Calculated properties

At the PET-OMat-S (machine-learned potential) level, trigonal HfN6Ti4V [P3m1] shows a bulk modulus of 261 GPa.
According to HSE06, tetragonal AgPdY2 [P4/mmm] (under biaxial strain of -1% in the (110) plane) (remark: without LO-TO splitting) has an ω_max(Γ) of 174 1/cm.
At the r²SCAN+SOC level, orthorhombic MoPtRuW [Ama2] (lattice fixed to that of NbMoRuPt) shows a near-Fermi-level density of states (DOS, window half-width ≈ 0.2 eV) of 0.723 states/eV per atom.
According to r²SCAN, tetragonal BaN2Ti [P4/nmm] (remark: doubtful: two programs disagree under PBEsol) has a hole effective mass (harmonic mean over directions) of 0.844 mₑ.
At the PBEsol level, hexagonal Cd2MnS3 [P63mc] (remark: not the ground state) shows a maximum local spin moment of 4.244 μ_B.
According to r²SCAN, Al2NP [Pmn21] has a mean atomic volume of 14.6 Å^3/atom.
According to PBEsol, triclinic Bi2O8Sb4Te [P-1] (remark: doubtful: two programs disagree under PBEsol) has a hole effective mass (harmonic mean over directions) of 0.740 mₑ.
At the HSE06 level, CdZn2STe2 [I-4m2] (+3% uniaxial strain along [001], other dimensions held) (remark: without LO-TO splitting) shows an ω_max(Γ) of 250 1/cm.
According to PBEsol, trigonal Cu2Ni [P-3m1] (uniaxial strain ε = +1.5% along [11-20]) (remark: without LO-TO splitting) has an ω_max(Γ) of 265 1/cm.
At the PBEsol level, BaMgAu [P4/nmm] shows a bulk modulus of 26 GPa.
At the rVV10 level, monoclinic ordered HgBr1.5I0.5 [Cm] (at 0.5 GPa) shows a lowest zone-centre optic mode frequency (negative when imaginary) of 16.54 1/cm.
At the LDA level, ZrGe [Cmcm] (+1.5% biaxial strain in the (001) plane) shows a mean atomic volume of 18.3 Å^3/atom.